Calculated properties

[MACE-MPA-0 (machine-learned potential)] Sr₂PtNi₃ (R3̄m), in the unit cell of Sr₂PtPd₃: lowest zone-center optical phonon frequency (negative if imaginary) = 17.19 cm⁻¹
[HSE06] Hf₂VMo₂ (R3̄m): lowest zone-center optical phonon frequency (negative if imaginary) = 114.4 cm⁻¹
[r2SCAN+D3(BJ)] Sc₂SSe₂ (R3̄m): lowest zone-center optical phonon frequency (negative if imaginary) = 68.67 cm⁻¹
[PBEsol] A15 Cr₃Pt (Pm3̄n), under an applied pressure of 4.5 GPa: lowest zone-center optical phonon frequency (negative if imaginary) = 89.04 cm⁻¹